First-principles data

Q: What does ωB97M-V/C-PCM//B3LYP-D4 with no outer waters and a literature proton hydration energy give for the aqueous equilibrium [Fe(C2H7O7P2)(H2O)4]²⁺ + H2O ⇌ [Fe(C2H7O7P2)(OH)(H2O)4]⁺ + H⁺ (ligand, in any protonation state: 1-hydroxyethane-1,1-diphosphonate) (remark: the same calculation in ωB97M-V/SMD missed its lab check)?
A: The acidity constant pK_a at 25 °C is -6.4.

Task: estimate the ωB97M-V/C-PCM//B3LYP-D4 with no outer waters and a literature proton hydration energy result for the aqueous equilibrium [Fe(C2H7O7P2)(OH)(H2O)4]⁺ ⇌ [Fe(C2H6O7P2)(OH)(H2O)3] + H2O + H⁺ (ligand, in any protonation state: 1-hydroxyethane-1,1-diphosphonate) (remark: the same calculation in ωB97M-V/SMD missed its lab check).
Answer: acidity constant pK_a at 25 °C -7.9